Crystal & Method & Remark & Barrier height for holes going from the film to the substrate [eV] & Barrier height for electrons going from the substrate to the film [eV] & experiment \\
\hline
strontium hafnate (010)/lithium fluoride (100) heterostructure & r²SCAN+rVV10 with HSE06 band edges & - & 3.01 & -3.09 & - \\
silica(001) [P41212]/Zr3GeO8(001) heterostructure & r²SCAN+rVV10 with HSE06 band edges & - & -0.857 & 0.983 & - \\
barium stannate (110)/Ba3W2O9(01-12) heterostructure & r²SCAN+rVV10 with HSE06 band edges & - & -0.0760 & -2.42 & - \\
hafnium silicate (110)/AlGaN2(100) [wurtzite (11-20)] heterostructure & r²SCAN+rVV10 with HSE06 band edges & - & -2.51 & 0.388 & - \\
calcium zirconate (010)/lanthanum fluorosulfide (001) heterostructure & r²SCAN+rVV10 with HSE06 band edges & - & -1.38 & 1.89 & - \\
Fm-3m NaI(100) on I4/mmm Ca4Bi2O(001) & r²SCAN+rVV10 with HSE06 band edges & - & -2.92 & 0.628 & - \\
Fm-3m RbBr(110) on Fm-3m K2Se(110), fit 2 & r²SCAN+rVV10 with HSE06 band edges & - & -2.01 & 0.392 & - \\
strontium fluoride (110)/barium molybdate (001) heterostructure, lattice match 2 & r²SCAN+rVV10 with HSE06 band edges & - & -1.57 & 1.97 & - \\
barium selenide (100)/calcium peroxide (001) heterostructure & r²SCAN+rVV10 with HSE06 band edges & - & 1.70 & -0.745 & - \\
aluminum fluoride (10-14)/calcium fluoride (110) heterostructure & r²SCAN+rVV10 with HSE06 band edges & - & -1.19 & 0.0643 & - \\
Pnnm RuSb2(110) on F-43m GaP(110) & r²SCAN+rVV10 with HSE06 band edges & - & 0.298 & -1.39 & - \\
sodium tetrafluoroaluminate (010)/tungsten trioxide (001) heterostructure & r²SCAN+rVV10 with HSE06 band edges & - & -0.730 & 6.90 & - \\
tetragonal zirconia(100)/tellurium trioxide (11-20) heterostructure, lattice match 2 & r²SCAN+rVV10 with HSE06 band edges & - & 1.34 & 3.89 & - \\
calcium selenide (100)/aluminum tetraoxycarbide (010) heterostructure & r²SCAN+rVV10 with HSE06 band edges & - & 2.56 & 0.197 & - \\
cesium fluoride (100)/gallium borate (10-11) heterostructure & r²SCAN+rVV10 with HSE06 band edges & - & 0.211 & 1.25 & - \\
Fm-3m NaI(110) on Imma Zn2SnO4(100) [spinel (110)] & r²SCAN+rVV10 with HSE06 band edges & - & 0.929 & 2.58 & - \\
P4/nmm NdSF(001) on Fd-3m Si(111), fit 4 & r²SCAN+rVV10 with HSE06 band edges & 4f levels left out & -1.92 & -0.978 & - \\
calcium sulfide (100)/nickel oxide (100) heterostructure & r²SCAN+rVV10 with HSE06 band edges & - & -0.315 & -1.55 & - \\
Ibam SiSe2(110) on P41212 MgAs4(101) & r²SCAN+rVV10 with HSE06 band edges & - & -1.45 & -0.196 & - \\
zinc gallate (111)/silicon carbide (111)B [F-43m] heterostructure, lattice match 3 & r²SCAN+rVV10 with HSE06 band edges & - & -3.80 & -1.60 & - \\
Fm-3m SrSe(100) on I4/mmm Ba2HfS4(001) & r²SCAN+rVV10 with HSE06 band edges & - & 0.155 & 1.47 & - \\
strontium molybdate (001)/hexagonal gallium nitride (11-20) heterostructure & r²SCAN+rVV10 with HSE06 band edges & - & -2.26 & -0.273 & - \\
R-3m NaTlO2(10-14) on P3221 SiO2(01-11) & r²SCAN+rVV10 with HSE06 band edges & - & 1.98 & -4.05 & - \\
copper(I) bromide (110)/copper aluminum diselenide (110) heterostructure & r²SCAN+rVV10 with HSE06 band edges & - & -0.0306 & -0.153 & - \\
lithium fluoride (100)/magnesium fluoride (110) heterostructure & r²SCAN+rVV10 with HSE06 band edges & - & -0.163 & 2.05 & - \\
lead sulfide (100)/tin selenide (010) [Cmcm] heterostructure & r²SCAN+rVV10 with HSE06 band edges & - & -0.159 & -0.206 & - \\
zirconium silicate (110)/lanthanum oxybromide (001) heterostructure & r²SCAN+rVV10 with HSE06 band edges & - & -1.65 & -0.183 & - \\
KErS2(0001)/TlErS2(0001) heterostructure & r²SCAN+rVV10 with HSE06 band edges & 4f levels left out & -1.09 & 0.298 & - \\
I41/amd TiO2(112) on Pnma Sb2Se3(100) & r²SCAN+rVV10 with HSE06 band edges & - & -2.80 & -0.552 & the interface of TiO2 with Sb2Se3: conduction band offset = 0.74 eV (Sb2Se3's edge is the higher, film, from valence band offset and separately derived band gaps, HAXPES Kraut method) \\
trigonal silica(10-10)/zinc fluoride (101) heterostructure & r²SCAN+rVV10 with HSE06 band edges & - & 0.537 & 2.25 & - \\
sodium fluoride (100)/Zr3GeO8(001) heterostructure & r²SCAN+rVV10 with HSE06 band edges & - & -1.45 & 1.67 & - \\
copper(I) chloride (110)/strontium orthovanadate (01-12) heterostructure & r²SCAN+rVV10 with HSE06 band edges & - & 2.94 & 0.0680 & - \\